Calculated properties

[r2SCAN with HSE06 band edges] LaSi2/GaP(100) (remark: this method failed a lab check: a barrier's change between two contacts on one III–V crystal; this method failed a lab check: a barrier's change between two nitrides or other such compounds on Si or Ge): electron barrier = 1.44 eV, hole barrier = 0.793 eV
[r2SCAN+rVV10] Al(111)–Al2O3(01−12) (corundum structure) interface: spacing = 2.00 Å
[dielectric-dependent PBE0] interface between a-Al0.7Sn0.3O1.2N0.3 and GaN (remark: a learned potential made the glass): computed insulator gap = 3.92 eV
[r2SCAN+rVV10 with HSE06 band edges] cubic LuNiSb(110)/cubic HfO2(110) heterostructure: valence offset (film less substrate) = 4.55 eV, conduction offset (film less substrate) = -0.535 eV
[r2SCAN+rVV10] monoclinic Te2O5(001)/orthorhombic Ca2Ga2O5(010): work of separation = 1.35 J/m², shortest distance across = 1.91 Å, interface dipole = 0.174 eV
[r2SCAN meta-GGA] (Nd,Ac)Ox-inserted amorphous SiO2/HfO2 (inserted cations: 75% Nd, 25% Ac) (remark: a learned potential made the glass): threshold shift = -0.567 V, added thickness = 2.87 Å, energy per cation from its crystalline oxide = -0.444 eV
[r2SCAN+rVV10] P4/nmm HfSiS(001) on P63mc CdSe(10-10) (remark: this method failed a lab check: work of separation): work of separation = 0.321 J/m²
[r2SCAN+rVV10 with HSE06 band edges] HfS2 on Mo0.75W0.25Se2 (remark: this method failed a lab check: barrier for holes): hole barrier from the lower sheet into the upper = 1.31 eV